Relaxed structures from a DFT study of S at the coincidence interface of Ru(0001) with N-terminated wurtzite AlN(000-1)

They can include metastable forms and reference structures, such as a clean host or a free molecule. Learned potentials proposed many of the starting structures, and made any amorphous part.

A periodic cell (Al36N36Ru83S), relaxed in r2SCAN with the first 30 atoms held:
156
Lattice="8.1129 4.684 0 -8.1129 4.684 0 0 0 25.2926" pbc="T T T"
N 0.906 1.561 21.113
N -1.788 3.129 21.113
N 3.62 3.129 21.113
N -4.504 4.696 21.113
N 0.905 4.696 21.113
N 6.314 4.696 21.113
N -1.799 6.245 21.113
N 3.61 6.245 21.113
N 0.916 7.813 21.113
Al -2.707 1.585 21.735
Al 2.702 1.585 21.735
Al -5.381 3.128 21.735
Al 0.028 3.128 21.735
Al -2.707 4.673 21.735
Al 2.701 4.673 21.735
Al -0.002 6.269 21.735
Al -2.676 7.812 21.735
Al -0.003 9.357 21.735
Ru 0.454 0.797 24.233
Ru -3.598 3.129 24.205
Ru -0.901 3.12 24.233
Ru 1.81 3.129 24.205
Ru 4.508 3.12 24.233
Ru -4.94 5.469 24.233
Ru -2.25 5.481 24.233
Ru 0.469 5.469 24.233
Ru 3.159 5.481 24.233
Ru 5.878 5.469 24.233
Ru -0.894 7.813 24.205
Ru 1.803 7.804 24.233
Ru -0.894 1.567 1.019
Ru 1.833 1.574 1.011
Ru -4.958 3.888 1.015
Ru -2.261 3.927 1.015
Ru 0.452 3.887 1.012
Ru 3.146 3.926 1.012
Ru 5.86 3.888 1.016
Ru -3.598 6.251 1.018
Ru -0.872 6.257 1.015
Ru 1.811 6.251 1.018
Ru 4.537 6.256 1.014
Ru 0.443 8.611 1.015
Ru 0.464 0.795 3.127
Ru -3.597 3.13 3.134
Ru -0.901 3.13 3.129
Ru 1.811 3.129 3.148
Ru 4.506 3.129 3.126
Ru -4.948 5.464 3.13
Ru -2.24 5.477 3.129
Ru 0.463 5.464 3.126
Ru 3.169 5.478 3.13
Ru 5.87 5.465 3.129
Ru -0.893 7.813 3.136
Ru 1.804 7.814 3.129
Ru -0.896 1.566 5.273
Ru 1.811 1.564 5.273
Ru -4.946 3.909 5.272
Ru -2.249 3.907 5.272
Ru 0.454 3.913 5.272
Ru 3.167 3.912 5.273
Ru 5.871 3.915 5.271
Ru -3.595 6.25 5.273
Ru -0.899 6.253 5.273
Ru 1.811 6.255 5.273
Ru 4.515 6.256 5.273
Ru 0.461 8.589 5.272
Ru 0.426 0.772 7.395
Ru -3.598 3.129 7.436
Ru -0.893 3.117 7.406
Ru 1.81 3.13 7.402
Ru 4.545 3.109 7.394
Ru -4.938 5.478 7.405
Ru -2.261 5.459 7.43
Ru 0.463 5.507 7.394
Ru 3.152 5.478 7.406
Ru 5.865 5.49 7.43
Ru -0.894 7.814 7.423
Ru 1.829 7.807 7.43
Ru 1.77 1.531 9.468
Ru 3.216 3.893 9.467
Ru 0.448 3.965 9.468
Ru 5.878 3.959 9.533
Ru -0.939 6.238 9.534
Ru 0.496 8.562 9.533
Ru -0.884 1.576 9.575
Ru -2.201 3.876 9.562
Ru -4.941 3.966 9.562
Ru 1.813 6.241 9.574
Ru 4.464 6.231 9.562
Ru -3.607 6.256 9.575
S 1.811 3.129 11.26
Ru -0.894 7.816 11.526
Ru 0.358 0.595 11.628
Ru -3.598 3.131 11.561
Ru 4.734 3.138 11.628
Ru -2.352 5.312 11.631
Ru 5.784 5.645 11.632
Ru 0.342 5.659 11.629
Ru 2.003 7.799 11.631
Ru -0.568 3.121 11.655
Ru 2.993 5.195 11.655
Ru -5.104 5.756 11.655
N 0.012 0.025 13.697
N -2.685 1.557 13.689
N -0.022 3.125 13.735
N 5.397 3.123 13.698
N -2.694 4.705 13.688
N 2.724 4.717 13.735
N -5.383 6.226 13.736
N 0.022 6.237 13.699
N 2.697 7.807 13.689
Al -1.802 3.13 14.249
Al -4.498 4.682 14.25
Al 6.317 4.684 14.246
Al -1.791 6.253 14.246
Al 3.619 6.256 14.25
Al 0.905 7.815 14.245
Al 0.917 1.579 14.254
Al 3.598 3.13 14.254
Al 0.915 4.676 14.254
N 0.911 1.57 16.16
N -1.807 3.13 16.158
N 3.61 3.128 16.16
N -4.495 4.679 16.158
N 0.91 4.686 16.161
N 6.319 4.686 16.151
N -1.793 6.254 16.151
N 3.62 6.26 16.158
N 0.905 7.813 16.151
Al 0.008 0.007 16.73
Al -2.696 1.567 16.734
Al -5.402 3.128 16.734
Al 0.003 3.128 16.728
Al 5.414 3.128 16.73
Al -2.697 4.69 16.734
Al 2.714 4.694 16.728
Al -5.399 6.247 16.727
Al 0.009 6.25 16.73
N 0.006 0.004 18.632
N -2.696 1.567 18.634
N 2.712 1.567 18.632
N -5.401 3.128 18.634
N 0.008 3.128 18.632
N 5.418 3.128 18.632
N -2.697 4.69 18.635
N 2.712 4.69 18.632
N 0.007 6.253 18.632
Al 0.908 1.565 19.207
Al -1.792 3.129 19.209
Al 3.616 3.128 19.207
Al -4.502 4.692 19.209
Al 0.908 4.692 19.207
Al 6.316 4.692 19.21
Al -1.797 6.249 19.21
Al 3.612 6.248 19.209
Al 0.911 7.812 19.21

A periodic cell (Al36N36Ru83S), relaxed in r2SCAN with the first 30 atoms held:
156
Lattice="8.1129 4.684 0 -8.1129 4.684 0 0 0 25.2926" pbc="T T T"
N 0.906 1.561 21.113
N -1.788 3.129 21.113
N 3.62 3.129 21.113
N -4.504 4.696 21.113
N 0.905 4.696 21.113
N 6.314 4.696 21.113
N -1.799 6.245 21.113
N 3.61 6.245 21.113
N 0.916 7.813 21.113
Al -2.707 1.585 21.735
Al 2.702 1.585 21.735
Al -5.381 3.128 21.735
Al 0.028 3.128 21.735
Al -2.707 4.673 21.735
Al 2.701 4.673 21.735
Al -0.002 6.269 21.735
Al -2.676 7.812 21.735
Al -0.003 9.357 21.735
Ru 0.454 0.797 24.233
Ru -3.598 3.129 24.205
Ru -0.901 3.12 24.233
Ru 1.81 3.129 24.205
Ru 4.508 3.12 24.233
Ru -4.94 5.469 24.233
Ru -2.25 5.481 24.233
Ru 0.469 5.469 24.233
Ru 3.159 5.481 24.233
Ru 5.878 5.469 24.233
Ru -0.894 7.813 24.205
Ru 1.803 7.804 24.233
Ru -0.877 1.595 1.018
Ru 1.845 1.6 1.015
Ru -4.943 3.916 1.015
Ru 0.465 3.916 1.016
Ru 5.873 3.915 1.015
Ru -2.245 3.957 1.016
Ru 3.165 3.956 1.016
Ru -3.582 6.28 1.02
Ru -0.857 6.285 1.015
Ru 1.827 6.279 1.021
Ru 4.551 6.285 1.015
Ru 0.46 8.64 1.013
Ru 0.493 0.849 3.146
Ru -3.569 3.186 3.135
Ru -0.873 3.185 3.133
Ru 1.839 3.185 3.133
Ru 4.537 3.185 3.132
Ru -4.918 5.518 3.129
Ru -2.21 5.534 3.135
Ru 0.489 5.518 3.131
Ru 3.198 5.533 3.135
Ru 5.899 5.517 3.128
Ru -0.864 7.871 3.136
Ru 1.832 7.87 3.129
Ru -0.851 1.657 5.277
Ru 1.859 1.656 5.278
Ru -4.902 3.997 5.278
Ru -2.2 3.999 5.276
Ru 0.506 3.998 5.276
Ru 3.211 3.996 5.274
Ru 5.912 3.996 5.278
Ru -3.548 6.337 5.276
Ru -0.849 6.337 5.276
Ru 1.855 6.333 5.276
Ru 4.556 6.339 5.276
Ru 0.505 8.678 5.275
Ru 0.517 0.904 7.413
Ru 4.598 3.244 7.427
Ru -3.54 3.252 7.431
Ru -0.818 3.26 7.409
Ru 1.865 3.267 7.411
Ru -4.88 5.582 7.409
Ru -2.186 5.591 7.432
Ru 0.51 5.595 7.436
Ru 3.217 5.583 7.426
Ru 5.909 5.58 7.403
Ru -0.844 7.934 7.413
Ru 1.908 7.918 7.395
Ru -0.877 1.728 9.506
Ru 1.897 1.735 9.506
Ru -2.136 4.027 9.541
Ru 3.281 4.022 9.529
Ru 4.556 6.403 9.55
Ru 0.579 8.688 9.466
Ru -4.868 4.078 9.571
Ru 0.536 4.082 9.572
Ru 5.971 4.081 9.575
Ru -3.526 6.396 9.556
Ru -0.835 6.439 9.574
Ru 1.864 6.384 9.553
S 0.467 0.97 11.231
Ru -0.658 3.217 11.641
Ru 4.804 3.234 11.649
Ru -3.457 3.363 11.595
Ru 1.965 3.366 11.596
Ru -2.232 5.516 11.575
Ru 3.174 5.5 11.561
Ru -4.966 5.724 11.623
Ru 5.766 5.717 11.657
Ru 0.401 5.774 11.664
Ru 2.063 7.851 11.651
Ru -0.614 8.32 11.688
N -2.781 4.535 13.615
N 2.627 4.538 13.619
N -0.089 2.964 13.697
N -5.479 6.079 13.691
N -0.046 6.053 13.736
N 5.361 6.077 13.742
N -2.816 7.654 13.713
N 2.611 7.663 13.714
N -0.132 9.12 13.741
Al 0.798 1.357 14.18
Al -1.872 2.977 14.243
Al 3.513 2.969 14.239
Al -4.58 4.541 14.236
Al -1.863 6.107 14.241
Al 3.542 6.105 14.243
Al 0.835 4.511 14.25
Al 6.216 4.511 14.288
Al 0.822 7.626 14.278
N 0.841 1.437 16.111
N -1.861 3.023 16.148
N 3.54 3.017 16.145
N -4.55 4.571 16.143
N -1.855 6.136 16.142
N 3.552 6.134 16.145
N 0.861 4.56 16.154
N 6.245 4.569 16.186
N 0.855 7.685 16.18
Al -0.047 3.005 16.714
Al -2.753 4.583 16.735
Al 2.656 4.58 16.738
Al -5.469 6.137 16.71
Al -0.046 6.129 16.732
Al 5.357 6.145 16.73
Al -2.765 7.698 16.736
Al 2.659 7.703 16.732
Al -0.052 9.255 16.724
N -0.023 3.059 18.621
N -2.73 4.627 18.632
N 2.68 4.627 18.635
N -5.439 6.188 18.618
N -0.028 6.183 18.632
N 5.381 6.193 18.631
N -2.732 7.743 18.634
N 2.685 7.75 18.632
N -0.025 9.309 18.629
Al 0.877 1.504 19.209
Al -1.82 3.071 19.208
Al 3.583 3.068 19.21
Al -4.532 4.637 19.209
Al 0.877 4.63 19.209
Al 6.285 4.635 19.205
Al -1.827 6.19 19.214
Al 3.583 6.193 19.214
Al 0.883 7.754 19.205

A periodic cell (Al36N36Ru83S), relaxed in r2SCAN with the first 30 atoms held:
156
Lattice="8.1129 4.684 0 -8.1129 4.684 0 0 0 25.2926" pbc="T T T"
N 0.906 1.561 21.113
N -1.788 3.129 21.113
N 3.62 3.129 21.113
N -4.504 4.696 21.113
N 0.905 4.696 21.113
N 6.314 4.696 21.113
N -1.799 6.245 21.113
N 3.61 6.245 21.113
N 0.916 7.813 21.113
Al -2.707 1.585 21.735
Al 2.702 1.585 21.735
Al -5.381 3.128 21.735
Al 0.028 3.128 21.735
Al -2.707 4.673 21.735
Al 2.701 4.673 21.735
Al -0.002 6.269 21.735
Al -2.676 7.812 21.735
Al -0.003 9.357 21.735
Ru 0.454 0.797 24.233
Ru -3.598 3.129 24.205
Ru -0.901 3.12 24.233
Ru 1.81 3.129 24.205
Ru 4.508 3.12 24.233
Ru -4.94 5.469 24.233
Ru -2.25 5.481 24.233
Ru 0.469 5.469 24.233
Ru 3.159 5.481 24.233
Ru 5.878 5.469 24.233
Ru -0.894 7.813 24.205
Ru 1.803 7.804 24.233
Ru -0.893 1.564 1.016
Ru 1.834 1.568 1.017
Ru -4.957 3.886 1.014
Ru -2.261 3.924 1.02
Ru 0.45 3.885 1.015
Ru 3.147 3.924 1.018
Ru 5.859 3.887 1.018
Ru -3.597 6.247 1.017
Ru 1.81 6.248 1.021
Ru -0.872 6.252 1.013
Ru 4.537 6.254 1.012
Ru 0.444 8.608 1.018
Ru 0.465 0.788 3.131
Ru -3.597 3.125 3.137
Ru -0.903 3.125 3.132
Ru 1.812 3.124 3.134
Ru 4.507 3.125 3.13
Ru -4.946 5.456 3.141
Ru -2.24 5.47 3.136
Ru 0.459 5.457 3.139
Ru 3.169 5.472 3.129
Ru 5.87 5.463 3.139
Ru -0.893 7.808 3.132
Ru 1.803 7.809 3.131
Ru -0.892 1.561 5.273
Ru 1.809 1.559 5.28
Ru -4.951 3.897 5.284
Ru -2.249 3.903 5.297
Ru 0.458 3.897 5.28
Ru 3.161 3.9 5.274
Ru 5.866 3.904 5.274
Ru -3.597 6.247 5.272
Ru -0.896 6.246 5.272
Ru 1.809 6.243 5.272
Ru 4.512 6.243 5.275
Ru 0.458 8.586 5.275
Ru 0.449 0.769 7.42
Ru -3.59 3.142 7.395
Ru -0.901 3.137 7.387
Ru 1.812 3.116 7.425
Ru 4.524 3.123 7.415
Ru -2.259 5.438 7.396
Ru -4.953 5.468 7.421
Ru 0.456 5.464 7.418
Ru 3.152 5.453 7.414
Ru 5.863 5.478 7.417
Ru -0.899 7.809 7.414
Ru 1.81 7.795 7.419
Ru 1.773 1.538 9.538
Ru -4.962 3.93 9.537
Ru 3.198 3.872 9.544
Ru 5.874 3.92 9.536
Ru -3.606 6.232 9.54
Ru -0.914 6.213 9.523
Ru 1.816 6.234 9.549
Ru 4.484 6.216 9.549
Ru 0.473 8.542 9.542
Ru -0.896 1.545 9.568
Ru 0.492 3.932 9.553
S -2.11 3.612 10.122
Ru -0.906 7.766 11.542
Ru 0.38 0.611 11.629
Ru 1.865 3.081 11.559
Ru 4.669 3.098 11.602
Ru -2.323 5.329 11.618
Ru 3.086 5.323 11.613
Ru -5.014 5.567 11.596
Ru 0.396 5.582 11.603
Ru 5.8 5.567 11.628
Ru 1.929 7.781 11.593
Ru -3.677 3.072 11.658
Ru -0.626 3.051 11.731
N 0.029 0.036 13.704
N -2.676 1.56 13.695
N 2.722 1.573 13.672
N -5.394 3.133 13.665
N 5.403 3.132 13.682
N -2.69 4.717 13.704
N 2.719 4.719 13.686
N 0.029 6.248 13.676
N -0.011 3.136 13.767
Al 3.614 3.142 14.236
Al -4.494 4.706 14.239
Al 6.331 4.688 14.242
Al -1.785 6.263 14.23
Al 3.625 6.257 14.242
Al 0.918 7.822 14.23
Al 0.92 1.581 14.258
Al -1.807 3.142 14.266
Al 0.916 4.699 14.253
N 3.611 3.137 16.144
N -4.497 4.695 16.145
N 6.325 4.69 16.148
N -1.785 6.264 16.144
N 3.621 6.262 16.147
N 0.913 7.819 16.139
N 0.92 1.577 16.161
N -1.805 3.136 16.166
N 0.917 4.697 16.156
Al 0.015 0.012 16.726
Al -2.693 1.569 16.732
Al 2.718 1.574 16.732
Al -5.398 3.136 16.726
Al 0.008 3.136 16.726
Al 5.419 3.134 16.724
Al -2.694 4.703 16.727
Al 2.717 4.699 16.729
Al 0.013 6.259 16.727
N 0.01 0.007 18.628
N -2.695 1.57 18.632
N 2.715 1.573 18.631
N -5.397 3.133 18.627
N 0.011 3.133 18.629
N 5.419 3.132 18.627
N -2.696 4.696 18.629
N 2.715 4.693 18.63
N 0.01 6.258 18.629
Al 0.909 1.569 19.207
Al -1.791 3.133 19.207
Al 3.619 3.133 19.21
Al -4.499 4.696 19.21
Al 0.909 4.696 19.208
Al 6.319 4.694 19.209
Al -1.795 6.253 19.209
Al 3.614 6.252 19.21
Al 0.914 7.816 19.21

A periodic cell (Al36N36Ru84S), relaxed in r2SCAN with the first 30 atoms held:
157
Lattice="8.1129 4.684 0 -8.1129 4.684 0 0 0 25.2926" pbc="T T T"
N 0.906 1.561 21.113
N -1.788 3.129 21.113
N 3.62 3.129 21.113
N -4.504 4.696 21.113
N 0.905 4.696 21.113
N 6.314 4.696 21.113
N -1.799 6.245 21.113
N 3.61 6.245 21.113
N 0.916 7.813 21.113
Al -2.707 1.585 21.735
Al 2.702 1.585 21.735
Al -5.381 3.128 21.735
Al 0.028 3.128 21.735
Al -2.707 4.673 21.735
Al 2.701 4.673 21.735
Al -0.002 6.269 21.735
Al -2.676 7.812 21.735
Al -0.003 9.357 21.735
Ru 0.454 0.797 24.233
Ru -3.598 3.129 24.205
Ru -0.901 3.12 24.233
Ru 1.81 3.129 24.205
Ru 4.508 3.12 24.233
Ru -4.94 5.469 24.233
Ru -2.25 5.481 24.233
Ru 0.469 5.469 24.233
Ru 3.159 5.481 24.233
Ru 5.878 5.469 24.233
Ru -0.894 7.813 24.205
Ru 1.803 7.804 24.233
Ru -0.891 1.569 1.008
Ru 1.835 1.575 1.005
Ru -4.954 3.89 1.005
Ru -2.258 3.929 1.004
Ru 0.453 3.889 1.003
Ru 3.15 3.93 1.008
Ru 5.862 3.89 1.002
Ru -3.597 6.252 1.01
Ru -0.869 6.258 1.006
Ru 1.814 6.255 1.01
Ru 4.539 6.26 1.004
Ru 0.446 8.613 1.007
Ru 0.469 0.798 3.114
Ru -3.592 3.134 3.123
Ru -0.898 3.134 3.116
Ru 1.817 3.132 3.116
Ru 4.511 3.135 3.111
Ru -4.946 5.465 3.117
Ru -2.236 5.482 3.115
Ru 0.467 5.467 3.11
Ru 3.174 5.482 3.116
Ru 5.873 5.468 3.114
Ru -0.888 7.819 3.116
Ru 1.808 7.82 3.118
Ru -0.883 1.565 5.246
Ru 0.475 3.916 5.242
Ru 5.874 3.91 5.243
Ru -3.608 6.259 5.241
Ru -0.879 6.263 5.249
Ru 1.815 6.264 5.244
Ru 1.822 1.571 5.256
Ru -4.946 3.918 5.253
Ru -2.238 3.913 5.252
Ru 3.169 3.914 5.253
Ru 4.523 6.259 5.256
Ru 0.47 8.599 5.259
Ru -0.834 3.11 7.343
Ru -2.26 5.521 7.321
Ru 0.466 0.791 7.38
Ru -3.605 3.138 7.376
Ru 1.829 3.132 7.395
Ru 4.527 3.127 7.381
Ru -4.947 5.477 7.418
Ru 0.47 5.484 7.375
Ru 3.147 5.476 7.356
Ru 5.89 5.472 7.368
Ru -0.881 7.821 7.384
Ru 1.833 7.817 7.408
Ru -2.133 3.98 9.338
Ru 4.506 6.188 9.444
Ru -0.863 1.545 9.519
Ru 0.505 3.947 9.497
Ru 3.208 3.923 9.501
Ru 5.877 3.913 9.495
Ru -3.606 6.244 9.536
Ru -0.919 6.24 9.497
Ru 1.81 6.248 9.525
Ru 0.472 8.596 9.52
Ru 1.791 1.571 9.556
Ru -4.921 3.927 9.622
S -2.689 2.79 11.038
Ru 1.9 3.215 11.524
Ru -0.933 7.783 11.516
Ru 1.712 7.754 11.536
Ru 0.376 0.647 11.614
Ru 4.614 3.111 11.586
Ru -2.319 5.362 11.583
Ru 3.087 5.409 11.6
Ru 0.363 5.587 11.583
Ru -5.05 5.701 11.65
Ru -0.607 3.135 11.701
Ru 5.831 5.449 11.666
Ru -4.162 3.534 12.311
N 0.012 0.029 13.715
N 5.37 3.119 13.692
N -2.779 4.664 13.735
N 2.68 4.72 13.692
N -0.011 6.24 13.688
N 2.687 1.596 13.753
N -0.049 3.133 13.751
N 5.406 6.188 13.787
N -5.425 3.149 13.865
Al -1.831 6.241 14.22
Al 0.882 1.585 14.274
Al -1.836 3.096 14.291
Al 3.585 3.16 14.256
Al 0.881 4.692 14.253
Al 6.316 4.657 14.282
Al 3.605 6.207 14.324
Al 0.857 7.814 14.277
Al -4.562 4.798 14.435
N -1.814 6.243 16.139
N 0.892 1.573 16.181
N -1.826 3.124 16.187
N 3.592 3.139 16.168
N 0.893 4.686 16.163
N 6.314 4.665 16.182
N 3.597 6.244 16.207
N 0.884 7.808 16.173
N -4.521 4.71 16.268
Al -0.014 3.131 16.746
Al 5.4 3.117 16.742
Al -0.015 6.245 16.738
Al -0.003 0.005 16.755
Al 2.682 1.599 16.784
Al -2.7 4.691 16.769
Al 2.688 4.687 16.761
Al 5.407 6.233 16.752
Al 2.687 7.804 16.762
N 0.001 0.004 18.646
N -2.704 1.562 18.646
N -0.002 3.13 18.641
N 5.407 3.122 18.638
N 2.698 4.686 18.649
N -0.006 6.251 18.634
N 2.697 1.579 18.663
N -5.412 3.125 18.651
N -2.701 4.689 18.654
Al 0.894 1.567 19.224
Al -1.8 3.124 19.22
Al 3.61 3.132 19.226
Al -4.511 4.694 19.217
Al 0.895 4.692 19.22
Al 6.309 4.687 19.218
Al -1.804 6.248 19.224
Al 3.604 6.246 19.219
Al 0.901 7.809 19.22

A slab (Al36N36Ru84S, net moment 1.7 μB), relaxed in r2SCAN with the first 30 atoms held:
157
Lattice="8.1129 4.684 0 -8.1129 4.684 0 0 0 36.14" pbc="T T F"
N 0.907 1.561 13.848
N -1.787 3.129 13.848
N 3.621 3.129 13.848
N -4.502 4.696 13.848
N 0.906 4.696 13.848
N 6.315 4.696 13.848
N -1.798 6.245 13.848
N 3.611 6.245 13.848
N 0.917 7.813 13.848
Al -2.706 1.585 14.47
Al 2.703 1.585 14.47
Al -5.38 3.128 14.47
Al 0.029 3.128 14.47
Al -2.706 4.672 14.47
Al 2.702 4.672 14.47
Al -0.001 6.269 14.47
Al -2.675 7.812 14.47
Al -0.002 9.356 14.47
Ru -3.597 3.128 16.94
Ru 1.811 3.128 16.94
Ru -0.893 7.812 16.94
Ru 0.455 0.797 16.967
Ru -0.9 3.12 16.967
Ru 4.509 3.12 16.967
Ru -4.939 5.469 16.967
Ru -2.249 5.481 16.967
Ru 0.47 5.468 16.967
Ru 3.16 5.481 16.967
Ru 5.879 5.468 16.967
Ru 1.804 7.804 16.967
S -0.892 1.566 5.532
N -0.143 0.27 6.373
N -2.386 1.566 6.371
N -0.143 2.861 6.372
N -5.389 3.147 6.503
N 2.724 4.67 6.5
N -0.013 6.251 6.503
N -2.697 4.693 6.638
N -5.392 6.25 6.648
N -2.697 7.806 6.646
Al 0.945 4.748 6.839
Al 3.545 6.25 6.839
Al 0.944 7.754 6.84
Al -4.497 4.68 6.95
Al -1.787 6.246 6.949
Al 3.611 3.137 6.952
Al 1.017 1.566 7.16
Al -1.848 3.223 7.155
Al 6.267 4.597 7.159
N 0.883 4.644 8.821
N 3.668 6.251 8.821
N 0.884 7.859 8.821
N 3.617 3.124 8.945
N -4.498 4.694 8.946
N -1.798 6.252 8.946
N 0.902 1.567 9.002
N -1.789 3.12 8.999
N 6.323 4.698 9.001
Al -5.401 3.127 9.363
Al 2.712 4.691 9.363
Al 0.011 6.252 9.363
Al -2.709 1.568 9.518
Al 0.016 3.14 9.519
Al -8.098 4.677 9.52
Al -2.708 4.71 9.467
Al -5.376 6.251 9.473
Al -2.707 7.791 9.472
N 2.706 4.699 11.333
N 0.02 6.253 11.333
N 2.709 7.802 11.333
N -2.705 1.569 11.41
N 2.714 1.569 11.396
N 0.015 3.135 11.41
N -8.101 4.681 11.41
N -2.697 4.689 11.393
N -2.695 7.811 11.395
Al 0.917 1.564 11.938
Al -1.795 3.136 11.938
Al 3.612 3.138 11.914
Al -4.505 4.683 11.913
Al 0.917 4.707 11.921
Al 6.313 4.686 11.938
Al -1.785 6.248 11.912
Al 3.596 6.248 11.921
Al 0.922 7.798 11.921
Ru -0.892 1.567 19.045
Ru 1.835 1.571 19.042
Ru -4.957 3.888 19.043
Ru -2.259 3.928 19.042
Ru 0.452 3.888 19.043
Ru 3.149 3.928 19.042
Ru 5.861 3.888 19.043
Ru -3.596 6.251 19.045
Ru -0.869 6.255 19.042
Ru 1.812 6.251 19.045
Ru 4.539 6.255 19.042
Ru 0.445 8.612 19.042
Ru 0.465 0.794 21.161
Ru -3.597 3.128 21.162
Ru -0.903 3.129 21.161
Ru 1.812 3.128 21.162
Ru 4.506 3.129 21.161
Ru -4.946 5.462 21.161
Ru -2.239 5.478 21.161
Ru 0.463 5.462 21.161
Ru 3.17 5.478 21.161
Ru 5.871 5.462 21.161
Ru -0.893 7.812 21.162
Ru 1.802 7.813 21.161
Ru -0.893 1.566 23.307
Ru 1.813 1.567 23.308
Ru -4.951 3.907 23.307
Ru -2.247 3.91 23.308
Ru 0.458 3.907 23.307
Ru 3.162 3.91 23.308
Ru 5.867 3.907 23.307
Ru -3.598 6.25 23.306
Ru -0.892 6.251 23.308
Ru 1.811 6.25 23.306
Ru 4.517 6.251 23.308
Ru 0.458 8.594 23.308
Ru 0.459 0.785 25.447
Ru -3.597 3.129 25.447
Ru -0.891 3.128 25.447
Ru 1.811 3.129 25.447
Ru 4.517 3.128 25.447
Ru -4.95 5.471 25.447
Ru -2.246 5.469 25.447
Ru 0.459 5.471 25.447
Ru 3.163 5.469 25.447
Ru 5.867 5.471 25.447
Ru -0.893 7.813 25.447
Ru 1.813 7.812 25.447
Ru -0.891 1.569 27.58
Ru 1.814 1.568 27.581
Ru -4.947 3.91 27.581
Ru -2.243 3.911 27.581
Ru 0.462 3.91 27.581
Ru 3.166 3.911 27.581
Ru 5.871 3.91 27.581
Ru -3.595 6.253 27.58
Ru -0.89 6.252 27.581
Ru 1.814 6.253 27.58
Ru 4.518 6.252 27.581
Ru 0.462 8.595 27.581
Ru 0.463 0.788 29.626
Ru -3.595 3.13 29.626
Ru -0.891 3.13 29.626
Ru 1.814 3.13 29.626
Ru 4.518 3.13 29.626
Ru -4.946 5.471 29.626
Ru -2.241 5.472 29.626
Ru 0.462 5.471 29.626
Ru 3.167 5.472 29.626
Ru 5.871 5.471 29.626
Ru -0.89 7.814 29.626
Ru 1.814 7.814 29.626
